DFT results

Formula & Symmetry & Case & Functional & Remark & CQ(⁹¹Zr) [MHz] & Atomic spin population (Voronoi partitioning) [electrons] \\
\hline
HfZrO4 & Pc & Sc on Hf's site next to Y on Zr's site, polar orthorhombic phase, Hf and Zr in alternate (001) planes, charge -1, spin 1/2, about C1 symmetry, nucleus: Zr with 7 O at 1.99 to 2.27 Å, 3.13 Å from the atom with the most spin & PBEsol on HSE06 geometries & this charge is never the stable one & 29.4 & -0.004 \\
monoclinic O2Zr & P21/c, No. 14 & Sr_{Zr}–Si_{Zr} pair, charge -1, spin 1/2, about C1 symmetry, nucleus: Zr with 7 O at 2.03 to 2.24 Å, 2.21 Å from the atom with the most spin & DD-PBE0 on HSE06 geometries & this charge is never the stable one & 29.5 & -0.007 \\